Simulation summary

HSE06-D3(BJ)//r2SCAN+rVV10 with a ωB97M-V cluster correction predicts that the etch step (*Ge)(*GeH)(*Si)Si(OH) + HF(g) + H2O(g) → (*Ge)(*GeH)SiF(OH) + *SiH + H2O(g) (HF breaking the Si-Si back bond, with H2O as the proton's relay) on Si0.5Ge0.5(100) with each Si–Ge dimer capped by OH at Si and H at Ge, alternating sides along the row (Si site with initial bond lengths Si–O 1.66 Å, Si–Si 2.36 Å, Si–Ge 2.40 and 2.47 Å, cleavage of the 2.36 Å bond, 1.22 nm² surface cell) (remark: r2SCAN+rVV10 missed its lab check on barriers; one random arrangement of the alloy; other bonds change too) has an intrinsic activation barrier (referenced to the adsorbed reactants) of 1.77 eV, a transition-state energy minus the sum of the isolated reactant energies of 0.59 eV and a backward barrier from the surface-bound products of 2.15 eV.
transition-state theory on rev-vdW-DF2 on r2SCAN+rVV10 geometries gives free-standing monolayer h-BN with one H-functionalized pore (six-atom ring vacancy, one H at each of the 6 rim sites) and a single NO molecule on the sheet (remark: not checked against measurements; the molecule can also react with the sheet; rough, by a factor of ten or more; no tunnelling) a log10 of the permeation rate per pore in s⁻¹ from the gas at 1 bar and 25 °C of -13.8 and a log10 of the permeation rate per pore in s⁻¹ from the gas at 1 bar and 400 °C of -3.1.